Computed values

Formula & System & Functional & Remark & Result \\
\hline
Mn-doped 3C-SiC (F-43m) with 3.12% of the C sites substituted (1.5×10²¹ cm⁻³) & neutral dopant superlattice, lattice fixed at the undoped r2SCAN value, Cs site, without SOC & TASK on r2SCAN geometries & not checked against measurements; another form is close in energy, and other methods may prefer it & shift on doping of the fourth-lowest level into which the conduction band edge splits (minority spin) 0.447 eV; spectral weight of the fourth-lowest level into which the conduction band edge splits (minority spin) 36 % \\
2H-stacked MoS2 (P63/mmc) in which tin substitutes for 4.17% of the molybdenum atoms (impurity density 7.7×10²⁰ cm⁻³) & bulk vdW solid, neutral dopant array, undoped-host lattice parameters from r2SCAN+rVV10, site point group mm2, SOC off & HSE06 on r2SCAN+rVV10 geometries & not checked against measurements; another form is close in energy, and other methods may prefer it & shift on doping of the fourth-lowest level into which the conduction band edge splits (majority spin) -0.056 eV; spectral weight of the fourth-lowest level into which the conduction band edge splits (majority spin) 14 %; shift on doping of the fifth-lowest level into which the conduction band edge splits (majority spin) -0.001 eV; spectral weight of the fifth-lowest level into which the conduction band edge splits (majority spin) 16 %; shift on doping of the sixth-lowest level into which the conduction band edge splits (majority spin) 0.135 eV; spectral weight of the sixth-lowest level into which the conduction band edge splits (majority spin) 21 % \\
2H-stacked WSe2 (P63/mmc) in which ruthenium substitutes for 4.17% of the tungsten atoms (impurity density 6.7×10²⁰ cm⁻³) & bulk vdW solid, neutral dopant array, undoped-host lattice parameters from r2SCAN+rVV10, site point group mm2, SOC off & LAK on r2SCAN+rVV10 geometries & not checked against measurements; another form is close in energy, and other methods may prefer it & shift on doping of the fourth-lowest level into which the conduction band edge splits 0.072 eV; spectral weight of the fourth-lowest level into which the conduction band edge splits 12 %; shift on doping of the fifth-lowest level into which the conduction band edge splits 0.306 eV; spectral weight of the fifth-lowest level into which the conduction band edge splits 11 % \\